Computed values

compound, system, functional, remark, result
"HfO2(-111) (monoclinic, hydroxylated, 2.3 terminal OH + 2.3 bridging OH + 2.3 H2O per nm²)", "N atom (bonded to 2 C and Hf; N-C 1.45 Å, N-Hf 2.07 Å; one of 2 alike) of intact adsorbed Hf(NMe2)4, surface concentration Γ = 0.76 nm⁻²", PBEsol ΔSCF on r²SCAN+rVV10 geometries, "not checked against measurements; at best metastable, as a reacted form is lower; a bond of the surface opens", N 1s binding energy shift relative to N bonded to 2 C and one Hf in gas-phase TDMAH -0.78 eV
Si3N4 on polar-face GaN, N atom (bonded to 3 Si at 1.72 to 1.79 Å; 4.8 Å from the defect's centre; 5.3 Å into the amorphous Si3N4 from the interface at the N face (000-1) of GaN) at an N vacancy (charge +1; 5.1 Å into the amorphous Si3N4 from the interface at the Ga face (0001) of GaN) in a stack, PBEsol ΔSCF on HSE06 geometries, atoms' shifts narrowly missed their lab check; one small model of the interface; includes a wider rearrangement of the stack; atoms move off their sites; a lower structure may be missing, "EB(N 1s, with defect) − EB(N 1s, same atom without defect) 0.10 eV; N 1s binding-energy shift excluding final-state screening, vs. the same atom with no defect 0.13 eV; final-state relaxation contribution to the N 1s BE shift vs. the same atom with no defect -0.03 eV"
"bare, distorted (100) surface of cubic TaN", "N atom (bonded to H, C and N, and to Ta of the surface) of intact adsorbed benzotriazole, surface concentration Γ = 0.65 nm⁻²", PBEsol ΔSCF on r²SCAN+rVV10 geometries, "not checked against measurements; the thin slab distorts; the surface is metastable, as it has a lower form; the slab is probably too thin, so it may be 0.4 eV off", "core-level N 1s binding-energy shift (relative to N bonded to H, C and N in gaseous benzotriazole, after adding the adsorbate-free surface's work function) -2.69 eV"
SiO2 film on Si3N4, N atom (bonded to 2 Si at 1.67 to 1.73 Å and 1 Al at 1.85 Å; bonded to the added Al; 2.9 Å into the amorphous Si3N4 from the interface) at a Si dangling bond (backed by three N) with Al in place of the Si (charge -3; spin moment 1 μB; 2.1 Å into the amorphous Si3N4 from the interface) in a stack, r²SCAN ΔSCF on HSE06 geometries, atoms' shifts narrowly missed their lab check; one small model of the interface; the mean of any spin-split line, core-level shift (CLS) of N 1s from its mean binding energy inside the pristine (defect-free) amorphous Si3N4 -2.82 eV
pristine p(2×2)-reconstructed Si(100) with buckled dimers, "N atom (in C6H18N3Ti; bonded to 2 C and Ti; one of 2 alike) of the adsorbed product of the step Ti(NMe2)4 → Ti(NMe2)3* + NMe2*, surface concentration Γ = 0.85 nm⁻²", HSE06 ΔSCF on r²SCAN+rVV10 geometries, not checked against measurements; the product may have lower forms, shift in nitrogen 1s binding energy from that of nitrogen bonded to 2 C and Ti in gaseous tetrakis(dimethylamino)titanium 0.59 eV